Calculated properties

r2SCAN gives cesium potassium sulfide (CsKS) (space group R-3m) (remark: without LO-TO splitting) a highest zone-center phonon of 181 cm⁻¹.
HSE06 gives intermetallic Ca<sub>3</sub>Cd (space group Pm-3m) (remark: without LO-TO splitting) a highest zone-center phonon of 204 cm⁻¹.
HSE06 gives intermetallic AuAg<sub>2</sub>Zn (space group P4/mmm) (remark: without LO-TO splitting) a highest zone-center phonon of 168 cm⁻¹.
MACE-MPA-0 (machine-learned potential) gives Ga2AlP2As (space group P-3m1) (at 1.5 GPa) (remark: without LO-TO splitting) a highest zone-center phonon of 242 cm⁻¹.
Hartree-Fock predicts that ThTeF<sub>2</sub> (space group Pmmn) (-0.8% [001] uniaxial strain) (remark: without LO-TO splitting) has a highest zone-center phonon of 389 cm⁻¹.
HISS gives intermetallic Ta<sub>2</sub>Zr<sub>5</sub> (space group I4/mmm) (remark: without LO-TO splitting) a highest zone-center phonon of 179 cm⁻¹.
r2SCAN gives chromium iron cobalt silicide (CrFeCoSi) (space group F-43m) (remark: without LO-TO splitting) a highest zone-center phonon of 337 cm⁻¹.
PET-OMAD-S (machine-learned potential) predicts that Cd4SnS3Se2 (space group Imm2) (remark: without LO-TO splitting) has a highest zone-center phonon of 225 cm⁻¹.
PBEsol predicts that niobium gallium fluoride (NbGaF<sub>6</sub>) (space group P312) (+1.6% isotropic strain within the (0001) plane) (remark: without LO-TO splitting) has a highest zone-center phonon of 650 cm⁻¹.
rVV10 gives ZrPt<sub>2</sub>Se<sub>4</sub>Te<sub>2</sub> (space group P3m1) (remark: without LO-TO splitting) a highest zone-center phonon of 228 cm⁻¹.
PET-OMAD-S (machine-learned potential) predicts that titanium copper zinc germanide (TiCuZnGe) (space group Pmmm) (remark: without LO-TO splitting) has a highest zone-center phonon of 301 cm⁻¹.
PET-MAD-S 1.6 (machine-learned potential) predicts that lanthanum palladium zinc germanide (LaPdZnGe<sub>2</sub>) (space group I-4m2) (-2% isotropic strain within the (110) plane) (remark: without LO-TO splitting) has a highest zone-center phonon of 233 cm⁻¹.
PBEsol gives francium lithium sulfide (FrLi<sub>3</sub>S<sub>2</sub>) (space group P-3m1) (remark: without LO-TO splitting) a highest zone-center phonon of 661 cm⁻¹.
PBEsol predicts that AgSnSb (space group F-43m) (+0.75% uniaxial strain along [001]) (remark: without LO-TO splitting) has a highest zone-center phonon of 112 cm⁻¹.
r2SCAN predicts that ordered InGaS<sub>2.5</sub>Se<sub>0.5</sub> (space group C2) (remark: without LO-TO splitting) has a highest zone-center phonon of 350 cm⁻¹.
HSE06 predicts that intermetallic SrMg<sub>2</sub>Bi<sub>2</sub> (space group I4/mmm) (-2% isotropic strain within the (001) plane) (remark: without LO-TO splitting) has a highest zone-center phonon of 261 cm⁻¹.
r2SCAN gives ordered Ga<sub>0.4</sub>Al<sub>0.6</sub>Sb (space group R3m) (at a pressure of 4 GPa) (remark: without LO-TO splitting) a highest zone-center phonon of 353 cm⁻¹.
PBEsol gives ordered Al<sub>1.5</sub>In<sub>0.5</sub>SiO<sub>5</sub> (space group Pnn2) (remark: without LO-TO splitting) a highest zone-center phonon of 1020 cm⁻¹.
r²SCAN+D3(BJ) gives magnesium telluride (MgTe) (space group R-3m) (-2% [11-20] uniaxial strain) (remark: without LO-TO splitting) a highest zone-center phonon of 266 cm⁻¹.
r2SCAN predicts that intermetallic Ru<sub>2</sub>Al<sub>3</sub> (space group I4/mmm) (remark: without LO-TO splitting) has a highest zone-center phonon of 415 cm⁻¹.
PBEsol gives AlBAs<sub>2</sub> (space group R3m) (remark: without LO-TO splitting) a highest zone-center phonon of 633 cm⁻¹.
MACE-MPA-0 (machine-learned potential) gives gallium bismuth oxide (GaBiO<sub>4</sub>) (space group Cmmm) (remark: without LO-TO splitting) a highest zone-center phonon of 601 cm⁻¹.
PBEsol predicts that Nb2Ni3Co (space group R-3m) (at 7.5 GPa) (remark: without LO-TO splitting) has a highest zone-center phonon of 420 cm⁻¹.
r2SCAN predicts that barium platinum oxide (Ba<sub>3</sub>PtO<sub>4</sub>) (space group I4/mmm) (remark: without LO-TO splitting) has a highest zone-center phonon of 625 cm⁻¹.
PET-OMat-S (machine-learned potential) gives scandium silver silicide (ScAg<sub>2</sub>Si<sub>2</sub>) (space group I4/mmm) (at the lattice parameters of EuAg<sub>2</sub>Si<sub>2</sub>) (remark: without LO-TO splitting) a highest zone-center phonon of 456 cm⁻¹.
PET-OMat-S (machine-learned potential) predicts that intermetallic Zr<sub>2</sub>RuIn (space group P4/mmm) (at the lattice parameters of Zr<sub>2</sub>FeIn) (remark: without LO-TO splitting) has a highest zone-center phonon of 220 cm⁻¹.
PBEsol predicts that intermetallic Ag<sub>2</sub>Al (space group C2/m) (remark: without LO-TO splitting) has a highest zone-center phonon of 252 cm⁻¹.
r²SCAN+D3(BJ)-ATM predicts that K<sub>3</sub>Ta<sub>2</sub>PO<sub>9</sub> (space group P-3m1) (remark: without LO-TO splitting) has a highest zone-center phonon of 922 cm⁻¹.
PBEsol predicts that HfZnIn (space group P63/mmc) (remark: without LO-TO splitting) has a highest zone-center phonon of 215 cm⁻¹.
PET-OMat-S (machine-learned potential) predicts that GeSi4C5 (space group Cm) (remark: without LO-TO splitting) has a highest zone-center phonon of 923 cm⁻¹.
PBEsol predicts that Ba2Lu2O5 (space group P4/mmm) (at 4 GPa) (remark: without LO-TO splitting) has a highest zone-center phonon of 755 cm⁻¹.
PBEsol predicts that Pb<sub>3</sub>MgSe<sub>2</sub>Te<sub>2</sub> (space group R3m) (+2% isotropic strain within the (10-10) plane) (remark: without LO-TO splitting) has a highest zone-center phonon of 210 cm⁻¹.